Computed values

Crystal, System, Method, Remark, Smallest bond length d(O–Hf) [Å], O-Hf bond length (max) [Å], Bond length between surface O and adsorbate Hf [Å]
surface-hydroxylated m-HfO2(001) (7.6 OH_br/nm²), "surface O atom (bonded to 2 Hf, and to Hf of the adsorbate; 0.1 Å below the adsorbate-free surface's top heavy atom) beside the adsorbed product of the step O-H* + (O)2HfCl2* → (O)3HfCl* + HCl (earlier: HfCl4 binds at O-H and loses Cl as HCl, then the grafted group loses Cl as HCl to another O-H), 0.95 nm⁻² coverage", r²SCAN+rVV10, the product may have lower forms, 2.04, 2.12, 2.07